Simulation summary

According to GGA-PBEsol, CdPb6Te7 in I4/mmm, tetragonal has a me* of 0.14 mₑ.
According to r²SCAN, Ag4Li in Immm, orthorhombic has a K0 of 80 GPa.
According to PET-OMat-S (machine-learned potential), IrMo3N in Pm-3m, cubic (with the lattice vectors of Cr3IrN) has a polycrystalline longitudinal sound velocity of 8.478 km/s, a speed of sound (shear waves, polycrystal) of 4.350 km/s and a Debye temperature from elastic wave velocities of 650.1 K.
According to LDA, Ti4N3 in I4/mmm, tetragonal (P = 10 GPa) has a DOS within ~0.2 eV of EF of 0.506 states/eV per atom.
According to GGA-PBEsol, InAl3P4 in Amm2 has a me* of 0.33 mₑ.
According to GGA-PBEsol, RhMo in Amm2, orthorhombic has a crystal density of 11.44 g/cm³, a mean NN distance of 2.626 angstrom, a unit-cell parameter a of 2.735 angstrom, a cell parameter along the b axis of 13.39 angstrom, a cell parameter along the c axis of 4.731 angstrom and a first-shell ⟨d⟩ at the Mo site of 2.710 angstrom.
According to HSE, CrGaB2O6 in R-3 has a magnetization M of 0.30 Bohr magnetons per atom.
At the r²SCAN level, AlAgMg2Se4 in I-42m, tetragonal shows a C13 of 46.67 GPa, a C33 of 63.99 GPa, a C44 of 24.73 GPa, a Poisson's ratio νH in the Hill approximation of 0.351, a polycrystalline longitudinal sound velocity of 4.361 km/s and a speed of sound (shear waves, polycrystal) of 2.087 km/s.
At the r²SCAN level, Fe10AlGa5 in Immm (remark: doubtful: it relaxed to a cell whose proportions differ from the given one's by over 8%) shows an average volume per atom of 12.6 Å³/atom.
At the HSE level, Mg3Sr2BaO6 in C2, monoclinic (under +3% shear between [100] and [010]) shows a mean NN distance of 2.088 angstrom, a minimum distance from Sr to its nearest neighbors of 2.491 angstrom and a longest Sr–neighbour distance in the first coordination sphere of 2.540 angstrom.
At the r²SCAN+D4 level, C2As4O4Se3 in C2/c, monoclinic (remark: doubtful) shows a one-third of the trace of the high-frequency dielectric tensor of 4.982 and a mean long-wavelength refractive index of 2.232.
According to r²SCAN, Co2NiCu3Sn2 in Pm (-1% uniaxial strain along [001]) has a DOS within ~0.2 eV of EF of 0.540 states/eV per atom, a spin polarization near EF of -28.93 % and a largest local spin magnetic moment μ_spin of 1.591 Bohr magnetons.
At the GGA-PBEsol level, Pd4Ni in R-3m (no spin) shows an average volume per atom of 13.8 Å³/atom.
According to HSE06@PBE, HgNa4P2 in R-3m, rhombohedral (+1.5% [0001] uniaxial strain, lateral dimensions fixed) has a theoretical direct gap Eg,dir of 1.688 eV.
According to r²SCANh, ZrBiLaPbO6 in R3, rhombohedral has a threshold energy for strong absorption (10 per micrometer) of 4.463 eV, a spectral reflectance at 589 nm of 15.37 %, a refractive index n (λ = 589 nm) of 2.290, an extinction coefficient at 589 nm of 0.000, a refractive index n (λ = 193 nm) of 2.820 and an extinction coefficient at 193 nm of 1.495.
At the GGA-PBEsol level, Pt4RhFe in Amm2, orthorhombic shows a spectral reflectance at 589 nm of 70.64 %, a refractive index n (λ = 589 nm) of 2.637, an extinction coefficient at 589 nm of 4.764, a refractive index n (λ = 193 nm) of 1.143 and an extinction coefficient at 193 nm of 1.576.